Formula; Case; Theory; Remark; Result
carbon-doped silicon (Fd-3m) with a substitutional dopant concentration of 7.7×10²⁰ cm⁻³ (1.56 at.%); periodic array of neutral dopants, at the undoped r2SCAN lattice, no spin-orbit coupling; LAK on r2SCAN geometries; the same calculation in HSE06 missed its lab check; theoretical doping-induced band gap change between the host-like band edges -0.008 eV
bare (0001) face of beta-Si3N4; "surface Si atom (bonded to 3 N, and to Cl of the adsorbate; 0.3 Å below the adsorbate-free surface's top heavy atom; one of 3 alike) beside intact adsorbed ZrCl4, coverage 0.67 per nm²"; r2SCAN on r2SCAN+rVV10 geometries; the surface is metastable, as it has a lower form; "Si Bader charge (ground state) 3.02 e; Bader charge on core-ionised Si, counting the hole's positive charge 2.83 e"
Ta at the (11-22)[1-100] symmetric tilt grain boundary of hcp Ru; one solute atom per 0.95 nm²; DFT (r2SCAN); this method missed its lab check; min E_seg vs. substitutional solute in bulk Ru (E_seg < 0: segregation favored) -0.34 eV
amorphous phase of In-Ga-Zn-O with 1:3:2 cation stoichiometry; O atom (bonded to 2 In and 1 Ga at 1.81 to 2.24 Å), defect-free, quenched sample 4; LAK on r2SCAN geometries; "such values missed their lab check; a learned potential made the glass"; ¹⁷O NMR quadrupolar coupling parameter C_Q 4.29 MHz
substitution step from [MoO2(OH)2(H2O)] + C2H5NO2 to [MoO2(C2H4NO2)(OH)(H2O)] + H2O in water; ligand, in any protonation state: acetohydroxamate; ωB97M-V/C-PCM//B3LYP-D4 with no outer waters; not checked against measurements, and ωB97M-V/SMD's mean absolute error on binding constants is 8.1 log units; log_10 K (25 °C) 7.4
(101)-oriented alpha-cristobalite SiO2 with 4.9 Q3 Si-OH surface sites per nm²; "band of the Si-O stretch of O bonded to Hf and Si (mixed with the Hf-O stretch of O bonded to Hf and Si; one mode per cell) at the reacting site after the step Hf-O-H* + HfCl4 → Hf-O-HfCl3* + HCl (earlier: HfCl4 binds at O-H and loses Cl as HCl, then H2O replaces the grafted group's Cl with OH, releasing HCl (three times)), 1.6 nm² cell"; r2SCAN+rVV10; "not checked against measurements; the product may have lower forms"; integrated IR absorption intensity per cell, polarised along the surface normal 260 km/mol
reaction Rh(acac)(CO)2* + H* → Rh(CO)2* + Hacac* on Si-terminated MnP-type RhSi(011) (axes b < a < c); Hacac: acetylacetone (enol), acac: acetylacetonate; harmonic transition-state theory on RPBE//rev-vdW-DF2; only an estimate, as no saddle converged; "common logarithm of the rate constant of the forward reaction in s⁻¹ per site, at 200 °C and unit coverages 6.9; common logarithm of the rate constant of the forward reaction in s⁻¹ per site, at 300 °C and unit coverages 8.1; common logarithm of the rate constant of the forward reaction in s⁻¹ per site, at 400 °C and unit coverages 8.9; log10(k_rev/s⁻¹) at 300 °C, per site at unit coverages 4.4"
GaN (wurtzite), Zn content 4.17% and Ge content 4.17% of cation sites; stress-free, one quasi-random Ga44Zn2Ge2N48 cell, single domain; DFT (PBEsol); not checked against measurements; "elastic stiffness constant C11 340 GPa; elastic stiffness constant C12 127 GPa; elastic stiffness constant C13 93 GPa; elastic stiffness constant C33 377 GPa; elastic stiffness constant C44 90 GPa"
wurtzite AlN with Sc on 33.3% of the cation sites, with the dopants filling adjacent basal planes in turn; stress-free, Al32Sc16N48 cell, single domain; r2SCAN+rVV10; -; "piezoelectric stress constant e33 1.61 C m⁻²; piezoelectric stress constant e31 -0.52 C m⁻²; piezoelectric stress constant e15 -0.40 C m⁻²; e31,f piezoelectric coefficient of a substrate-clamped film -1.27 C m⁻²"
a-HfO2 with OH coverage of 6.7 nm⁻²; O atom (bonded to H and C, and to Hf of the surface) of intact adsorbed iPrOH, coverage 0.84 per nm²; PBEsol ΔSCF on r2SCAN+rVV10 geometries; "its lab check passed, but had no case like this; one small patch, and a learned potential made the glass"; "O 1s binding energy (referenced to the vacuum level of the adsorbate-free surface, calibrated to one measured line) 537.78 eV; O 1s core-level shift with respect to the substrate line 3.27 eV"
the reaction cyclo[CH2CH2CH2CH2CHCH]* → cyclo[CH2CH2CH2CHCHCH]* + H* on Ir(211); -; optB88-vdW//rev-vdW-DF2; the same calculation in rev-vdW-DF2 missed its lab check; "activation energy (Ea) relative to the adsorbed reactant state 0.23 eV; transition-state energy relative to the gas-phase reactant -1.81 eV"
polar orthorhombic (Pca21) HfO2 with Mo on 6.25% of the cation sites and compensating vacancies on 3.12% of the cation sites; stress-free, one quasi-random Hf29Mo2O64 cell, uniform polarization reversal with the polar and spacer layers swapping roles; r2SCAN+rVV10; -; "mean anion displacement between the two polarization states, relative to the cations 0.589 Å; anion effective charge Z_eff averaged over its displacement -1.96 e"
amorphous phase of In-Ga-Zn-O with 1:3:6 cation stoichiometry; "O atom (bonded to 1 In and 2 Zn; 2.82 Å from the defect) at interstitial H (charge -1; as H on metal; nearest metals Zn at 1.6 Å, Zn at 1.7 Å, Ga at 2.3 Å, Zn at 2.8 Å and In at 3.1 Å)"; DFT (r2SCAN); "not checked against measurements; a learned potential made the glass; usually not the lowest form at this charge; without the cell's charged background, about 0.2 eV higher per unit of positive charge; with the core hole its sign may differ"; "initial-state chemical shift of the O 1s binding energy from its mean in the defect-free film -0.11 eV; initial-state contribution to the O 1s binding energy shift, referenced to the same atom with no defect present -0.33 eV"
B1-phase Al0.67Sc0.33N with Ga occupying 16.7% of cation sites; stress-free, one quasi-random Al24Sc16Ga8N48 cell; DFT (PBEsol); the same calculation in r2SCAN+rVV10 missed its lab check; energy relative to the wurtzite-type (B4) structure 111.8 meV per formula unit
e + ZrF3(OH) → OH + ZrF3+ + 2e (dissociative ionization, gas phase); -; B2GP-PLYP-D3(BJ)//ωB97X-D3(BJ); not checked against measurements; 0 K thermochemical threshold energy 13.50 eV
reaction Co(CH2CHCH2)(CO)3(g) + 2 Al(CH3)2Cl(g) → CoAl(s) + Al(CH3)Cl2(g) + CH3CHCH2(g) + 3/2 C2H4(g) + 3 CO(g) + H2(g); -; optB88-vdW//rev-vdW-DF2; this method missed its lab check, putting depositions too far uphill; "reaction energy (electronic) 2.57 eV; reaction free energy at 200 °C with each gas at 1 bar -0.41 eV; reaction free energy at 300 °C with each gas at 1 bar -0.95 eV; reaction free energy at 400 °C with each gas at 1 bar -1.50 eV"
H2PO4⁻-mediated hydrolysis of the Si–O linkage in the SiO2 model compound SiF3-OSiH3 under aqueous conditions; 3 further explicit waters, etchant at 1 mol/L, associative path; PBE0-D3(BJ)/SMD//B3LYP-D4; "this method missed its lab check; the change with temperature is unreliable"; "log10 k (Eyring, per bond, k in s⁻¹, 80 °C, 1 M etchant) 5.8; log10 k (Eyring, per bond, k in s⁻¹, 160 °C, 1 M etchant) 6.0"
Ta(NMe2)5 adsorbed on Si(110), with one H on each top Si atom; coverage 0.80 per nm², intact; r2SCAN+rVV10; -; "E_def(surface) 0.01 eV; adsorbate preparation energy 0.06 eV; E_int between the deformed adsorbate and surface -0.68 eV; non-local dispersion part of the adsorption energy -0.55 eV"
amorphous phase of In-Ga-Zn-O with 2:1:2 cation stoichiometry; "In atom (bonded to 5 O; 3.27 Å from the defect) at an O vacancy holding one H (charge +1; as H on metal; the missing O was bonded to 3 In; nearest metals In at 2.1 Å, In at 2.1 Å, In at 2.6 Å, In at 3.3 Å and Zn at 3.5 Å)"; DFT (r2SCAN); "such values missed their lab check, which had only other elements; a learned potential made the glass"; "indium-115 quadrupolar coupling C_Q 176 MHz; quadrupolar asymmetry 0.38"
amorphous In-Ga-Zn oxide (In:Ga:Zn = 4:2:3); "Zn atom (neighbours O at 1.84, 1.91, 2.02 and 2.18 Å; nearest metal In at 2.98 Å; 3.22 Å from the defect) at interstitial H (charge +1; as a hydroxyl; nearest metals In at 2.7 Å, Ga at 2.7 Å, In at 2.8 Å, In at 2.8 Å and Ga at 3.2 Å)"; HSE06 on r2SCAN geometries; "such values missed their lab check; a learned potential made the glass"; "QCC C_Q for Zn-67 -34.8 MHz; quadrupolar asymmetry 0.56"
gas-phase electron-impact dissociative ionization SnH2I2 + e⁻ → H⁺ + SnHI2 + 2e⁻; -; r2SCAN-D4//ωB97X-D3(BJ); not checked against measurements; 0 K thermochemical threshold energy 16.34 eV
aqueous cleavage of the Si-Si bond of SiH2(OH)-SiH2BH3⁻ (a cluster model of boron-doped silicon) by HF; 3 further explicit waters, etchant at 1 mol/L, associative path; PBE0-D3(BJ)/SMD//B3LYP-D4; "this method missed its lab check; in ωB97M-V/SMD it lies below a neighboring minimum, so is no barrier from that side"; free energy of activation from the separated reactants to the first transition state at 25 °C (Si–F bond formation with 2 hydrogen transfers) 68.3 kJ mol⁻¹
gaseous i-C3F7I⁻; doublet, anion of: heptafluoro-2-iodopropane; ωB97X-D3(BJ); -; "minimum Hirshfeld atomic charge q(F) -0.12 e; highest q_Hirshfeld among the F atoms -0.09 e; minimum Hirshfeld atomic charge q(C) -0.12 e; highest q_Hirshfeld among the C atoms 0.16 e; Hirshfeld atomic charge of I -0.49 e; lowest Hirshfeld spin population (Nα − Nβ) on one F atom 0.00"
4H-SiC(000-1) with bilayer-height steps and H termination away from the reaction site; reaction H(g) + F* → HF(g) (abstraction by a radical) at a surface Si atom at a step's edge, a neighbouring Si bears H, 2.62 nm² cell; HSE06-D3(BJ)//r2SCAN+rVV10; not checked against measurements; overall reaction energy, from separated reactants to separated products 0.69 eV